DFT results

| Crystal | Space group | Case | Theory | Atomic volume [Å3/atom] |
|---|---|---|---|---|
| rhombohedral Ru2CoAl4 | R-3m | +1% [11-20] uniaxial strain | PBEsol | 14.1 |